How well do first-principles methods describe LiMnO4·3H2O (P63mc)?

Density
- experiment: 2.06 g/cm³ (hexagonal, 298 K)
- calculated, r2SCAN+rVV10: 2.28 g/cm³
- calculated, derived from the RPA on the volume (on r2SCAN's orbitals): 2.179 g/cm³
- calculated, DFT-r2SCAN: 2.19 g/cm³